{"compound": "Ge–As–P–Se glass (11 at.% Ge, 9 at.% As, 12 at.% P and 68 at.% Se)", "method": "r2SCAN+rVV10", "remark": "a learned potential made the glass", "harmonic heat capacity (100 K) [J/(g K)]": 0.227, "harmonic heat capacity (150 K) [J/(g K)]": 0.274, "harmonic heat capacity (200 K) [J/(g K)]": 0.300, "harmonic heat capacity (250 K) [J/(g K)]": 0.314, "harmonic heat capacity (300 K) [J/(g K)]": 0.323, "harmonic heat capacity (400 K) [J/(g K)]": 0.332}